{"compound": "YGa2N3", "space_group": "#156", "method": "HSE06", "calculated band gap [eV]": 2.2}
{"compound": "Mn2OS", "space_group": "#187", "system": "at 10 GPa", "method": "optB88-vdW", "net magnetic moment [μB per atom]": 1.1}